DFT results

Crystal  System  Theory  Remark  Shift of the vacuum level by the adsorbate (relative to the adsorbate-free surface) [eV]
unpassivated diamond (100) 2×1 with symmetric dimers  reacted SiCl4 (split into Cl3Si (on C) and Cl (on C)), coverage 0.99 per nm²  r2SCAN on r2SCAN+rVV10 geometries  other products may be lower  -0.03
α-cristobalite SiO2(101) with 4.9 OCH3 per nm²  reacted AlMe3 (split into C2H6Al (on O) and C2H6 (with CH3 from the slab, with no bond to the surface)), coverage 0.61 per nm²  r2SCAN on r2SCAN+rVV10 geometries  other products may be lower  0.31
Ge(100)-(2×1) with every dimer capped by one OH and one H, the OH groups aligned on one side of the row  reacted RuO4 (turned into HO4Ru (with H from the slab, on Ge)), coverage 0.78 per nm²  r2SCAN on r2SCAN+rVV10 geometries  other products may be lower  0.67
pristine InP (110) facet  intact adsorbed AsH3, coverage 0.68 per nm²  r2SCAN on r2SCAN+rVV10 geometries  -  -0.44
HfO2(001) (monoclinic, hydroxylated, bridging OH at 7.6 nm⁻²)  intact adsorbed N2O, coverage 0.95 per nm²  r2SCAN on r2SCAN+rVV10 geometries  -  -0.31
hydroxylated β-Ga2O3(010), with 5.8 terminal OH and 5.8 bridging OH per nm²  reacted MoF6 (split into F5MoO (with O from the slab, on Ga) and F (on Ga)), coverage 0.73 per nm²  r2SCAN on r2SCAN+rVV10 geometries  other products may be lower  0.98
β-Si3N4(0001) with 6.0 F and 6.0 NH per nm²  adsorbed atomic O, coverage 0.67 per nm²  r2SCAN on r2SCAN+rVV10 geometries  a bond of the surface opens  0.11
hydroxyl-covered anatase TiO2(001) with a terminal OH density of 4.7 × 10¹⁴ cm⁻²  adsorbed product of the step OH* + MeSO3H → O3SMe* + H2O, coverage 0.78 per nm²  r2SCAN on r2SCAN+rVV10 geometries  the real surface's full reconstruction is left out; the product may have lower forms  -0.29
bare α-Al2O3(0001)  intact adsorbed WOCl4, coverage 0.73 per nm²  r2SCAN on r2SCAN+rVV10 geometries  partly dissociated, with a bond stretched by over 18%; at best metastable, as a reacted form is lower; a bond of the surface opens  0.37
pristine GaAs (110) facet  intact adsorbed TaCl5, coverage 0.74 per nm²  r2SCAN on r2SCAN+rVV10 geometries  -  0.20
Cl-terminated Si0.5Ge0.5(100)-(2×1) (one Cl per dimer atom)  reacted GaEt3 (split into C4H10ClGa (with Cl from the slab, on Cl) and C2H5 (on Ge)), coverage 0.82 per nm²  r2SCAN on r2SCAN+rVV10 geometries  one random arrangement of the alloy; other products may be lower  -0.78
fluorinated w-ZnO(10-10), 11.9 F nm⁻²  intact adsorbed MeOH, coverage 0.75 per nm²  r2SCAN on r2SCAN+rVV10 geometries  the surface is metastable, as it has a lower form  -0.44